Pd₄Se(001) with a V(110) overlayer / r2SCAN+rVV10 / work per unit area to separate the interface into two free surfaces 5.07 J m⁻² / minimum distance across the interface d_min 2.45 Å / work function of the film minus that of the substrate 0.23 eV
Sr₃SiO(010) with an Ir₃Si(001) overlayer / r2SCAN+rVV10 (remark: this method failed a lab check: work of separation) / work per unit area to separate the interface into two free surfaces 1.75 J m⁻²
NaAlF₄(010) with a Ge₂Sb₂Te₅(0001) overlayer / r2SCAN+rVV10 / work per unit area to separate the interface into two free surfaces 0.22 J m⁻² / minimum distance across the interface d_min 3.29 Å / interfacial dipole energy 0.26 eV
Cd(0001)/tetragonal zirconia-type HfO₂(101) interface / r2SCAN+rVV10 (remark: this method failed a lab check: a work of adhesion's change between two substrates) / reversible work per unit area to separate the interface into two free surfaces 0.49 J m⁻² / min(W_sep, 2γ_metal) 0.49 J m⁻²